When the band of the Si-H stretch of SiH bonded to two Cl and O (one mode per cell) at the reacting site after the step O-H* + SiHCl3 → O-SiHCl2* + HCl on amorphous SiO$_2$ slab bearing 4.1 OH per square nanometer of surface (simulation cell of 1.5 nm²) is calculated with r2SCAN+rVV10 (remark: one small patch, and a learned potential made the glass; the product may have lower forms), the mean bond length ⟨r⟩ of the stretching bonds is 1.462 Å and the Cartesian harmonic force constant k coupling the two atoms along their bond is 18.8 eV/Å².
When the band of the symmetric B-H stretch of BH3 bonded to Si (one mode per cell) at the reacting site after the step B2H6(g) → BH3* + BH3(g) (at an adatom and the nearest rest atom (bare Si and bare Si)) on clean Si(111)-2×2 with adatoms (simulation cell of 1.5 nm²) is calculated with GGA-PBEsol (remark: the product may have lower forms), the mean bond length ⟨r⟩ of the stretching bonds is 1.225 Å.
When the band of the antisymmetric N-H stretch of weakly hydrogen-bonded NH2 bonded to Si (5 modes per cell) at the reacting site before the step N-H* + Hf(NMe2)4 → N-Hf(NMe2)3* + HNMe2 on β-Si3N4(0001) with 6.0 NH2 and 6.0 NH per nm² (1.5 nm² cell) is calculated with r2SCAN+rVV10, the mean bond length ⟨r⟩ of the stretching bonds is 1.011 Å, the Cartesian harmonic force constant k coupling the two atoms along their bond is 41.8 eV/Å² and the length of the H···N hydrogen bond is 2.24 Å.